Within r²SCAN, Ge4S2SeTe in P2_1/m (remark: doubtful: it includes the strain energy of another functional's geometry) is found to have a formation energy per atom of -0.1 eV atom⁻¹.
YSc2InN4 in C2/m was studied in SevenNet-0 (machine-learned potential), where its formation energy per atom equals -1.3 eV atom⁻¹.
LaSrBaO3 in C2/c was studied in r2SCAN+rVV10 (remark: doubtful: it includes the strain energy of another functional's geometry), where its formation energy per atom equals -3.0 eV atom⁻¹.
Cu5Pt4 in I4/mmm was studied in GGA-PBEsol, where its formation energy per atom equals -0.1 eV atom⁻¹.
TeSe2O6 in P21/c was studied in mBEEF (remark: doubtful: it includes the strain energy of another functional's geometry), where its formation energy per atom equals -0.9 eV atom⁻¹.
Within r²SCAN, SnCdTlKTe4 in I222 is found to have a formation energy per atom of -0.6 eV atom⁻¹.
Within GGA-PBEsol, Sr2SnO4 in Fddd is found to have a formation energy per atom of -2.4 eV atom⁻¹.
Within HSE, IrLaSbO6 in P312 (remark: doubtful: it includes the strain energy of another functional's geometry) is found to have a formation energy per atom of -1.8 eV atom⁻¹.
GaPt2YGe in P4/nmm was studied in r2SCAN+SOC (remark: doubtful: it includes the strain energy of another functional's geometry), where its formation energy per atom equals -1.0 eV atom⁻¹.
Within MACE-MPA-0 (machine-learned potential), lanthanum orthoniobate (LaNbO4) in Cmc2_1 is found to have a formation energy per atom of -3.2 eV atom⁻¹.
Within r2SCAN+rVV10, a freestanding sheet of GeSbTe3 in R3m (1 layer) is found to have a formation energy per atom of 0.0 eV atom⁻¹.
Ag2Ba2S2Se in C2/m was studied in GGA-PBEsol, where its formation energy per atom equals -1.2 eV atom⁻¹.
Within PET-MAD-S 1.6+D3(BJ) (machine-learned potential), a freestanding sheet of B7N4P3 in Cm (1 layer) is found to have a formation energy per atom of -0.4 eV atom⁻¹.
Co2HfB2 in I4/mmm was studied in HSE (remark: doubtful: it includes the strain energy of another functional's geometry), where its formation energy per atom equals -0.5 eV atom⁻¹.
Within rSCAN, Cr3TiTa2P3 in Amm2 (remark: doubtful: it includes the strain energy of another functional's geometry) is found to have a formation energy per atom of -0.8 eV atom⁻¹.
GaPtBa in P4/nmm was studied in GGA-PBEsol, where its formation energy per atom equals -0.7 eV atom⁻¹.
InAl2P2Sb in Cm was studied in PET-OMat-S (machine-learned potential), where its formation energy per atom equals -0.3 eV atom⁻¹.
gadolinium sesquitelluride (Gd2Te3) in Pnma was studied in HSE (remark: doubtful: it includes the strain energy of another functional's geometry), where its formation energy per atom equals -1.6 eV atom⁻¹.
RbSc5Te8 in C2/m was studied in DFT-LDA (remark: doubtful: it includes the strain energy of another functional's geometry), where its formation energy per atom equals -1.3 eV atom⁻¹.
Within PET-OMat-S (machine-learned potential), CuNiSc in Cmcm is found to have a formation energy per atom of -0.4 eV atom⁻¹.
Cr2Ag2SbS6 in C2/m was studied in HSE, where its formation energy per atom equals -0.6 eV atom⁻¹.
La6SbBi5 in C2/m was studied in PET-OMat-S (machine-learned potential), where its formation energy per atom equals -1.1 eV atom⁻¹.
Cu8Al in I4/mmm was studied in GGA-PBEsol, where its formation energy per atom equals -0.1 eV atom⁻¹.
A sheet of Hf2ZrNbS8 in Pm (1 layer) was studied in PET-MAD-S 1.6 (machine-learned potential) (remark: doubtful: it includes the strain energy of another functional's geometry), where its formation energy per atom equals -1.6 eV atom⁻¹.
Sn2NiPd9 in P4/mmm was studied in PET-OMat-S (machine-learned potential) (remark: not the ground state), where its formation energy per atom equals -0.3 eV atom⁻¹.
Within GGA-PBEsol, PdAu3In3Sn3 in P3m1 is found to have a formation energy per atom of -0.3 eV atom⁻¹.
Within r²SCAN, ordered Sr0.5Ca0.5S in I4_1/amd is found to have a formation energy per atom of -2.4 eV atom⁻¹.
Within HSE, GaAl3N2P2 in P3m1 (remark: doubtful: it includes the strain energy of another functional's geometry) is found to have a formation energy per atom of -0.6 eV atom⁻¹.
Al3PAs2 in P63mc was studied in MACE-MPA-0 (machine-learned potential), where its formation energy per atom equals -0.5 eV atom⁻¹.
Within MACE-MPA-0 (machine-learned potential), YWN3 in Ama2 is found to have a formation energy per atom of -1.0 eV atom⁻¹.
PdNi5C2 in C2 was studied in HSE, where its formation energy per atom equals 0.1 eV atom⁻¹.
Within r²SCAN, Ba2MgAgAl4 in C2/m is found to have a formation energy per atom of -0.2 eV atom⁻¹.